crystal  space group  system  method  energy of formation [eV]
RbInP  #12  neutral F interstitial defect, 36-atom cell, from the pure elements  DFT (r2SCAN)  -3.56